First-principles data

* an extra Cl atom in amorphous Ta4N5, mean over cells, at the most stable site: DFT (r2SCAN) (remark: a most stable site has a host atom moved to another place, and a lower one may have been missed; a learned potential made the glass) distance from Cl to the nearest host atom 2.43 Å, coordination number of Cl 7